wurtzite MgS, B4-type starting model by PBEsol -> calculated band gap Eg 3.3 eV
ZrV2C2 (#166) by AM05 -> calculated band gap Eg 0.0 eV
NbWAu8 (Cmmm) by HSE06 -> calculated band gap Eg 0.0 eV
MgCuPtAl (F-43m) by HSEsol -> calculated band gap Eg 0.0 eV
TiSi3C4 (#115), at p = 4 GPa by DD-r²SCANH -> calculated band gap Eg 1.9 eV
CsLiMgTe2 (I-4m2) by RS-DDH -> calculated band gap Eg 3.7 eV
CdIn2SiN4 (#121), at p = 5 GPa by GW (G0W0 from HSE06) -> calculated band gap Eg 1.9 eV
Mg5ZnO6 (#164) by HSE06 -> calculated band gap Eg 5.4 eV